Calculations on the Ti-P complex formed by replacing two Cu atoms with one Ti and one P in Cu in Fm-3m (108-site cell, d_pair = 3.57 Å, site-to-site distance 3.57 Å, 4 host neighbors in common) with PBEsol on rescaled r2SCAN geometries (remark: the same calculation in r2SCAN missed its lab check on indium's pairs in Cu and Ag) yield a binding energy (positive for attraction) of -0.087 eV.